Computed values

| formula | space group | system | theory | remark | result |
|---|---|---|---|---|---|
| AuSrO2 | C2/m | He(i) | DFT (r2SCAN) | in a cell of 16 atoms | E_bind (single He interstitial) -1.16 eV; partial atomic volume of a single added He atom 6.1 Å³ |
| Mg6In2N | P4/mmm | interstitial He | DFT (r2SCAN) | - | E_bind (single He interstitial) -1.96 eV; partial atomic volume of a single added He atom 13.5 Å³; change in total magnetization of the cell upon insertion of one He atom 0.00 Bohr magnetons |
| WRh5 | Cmmm | interstitial He | DFT (r2SCAN) | - | E_bind (single He interstitial) -4.68 eV; partial atomic volume of a single added He atom 7.8 Å³; change in total magnetization of the cell upon insertion of one He atom 0.00 Bohr magnetons |
| Zr2HfC3 | P-3m1 | He(i) | DFT (r2SCAN) | - | E_bind (single He interstitial) -4.27 eV; partial atomic volume of a single added He atom 5.2 Å³; change in total magnetization of the cell upon insertion of one He atom 0.00 Bohr magnetons |
| Pd5Al2Si | Pbam | interstitial He | DFT (r2SCAN) | - | E_bind (single He interstitial) -3.41 eV; partial atomic volume of a single added He atom 15.7 Å³; change in total magnetization of the cell upon insertion of one He atom 0.00 Bohr magnetons |